{"compound": "Ti2ScKO6", "space_group": "I-42m, #121", "method": "MACE-MPA-0+D3(BJ) (machine-learned potential)", "formation energy from the elements [eV per atom]": -3.1}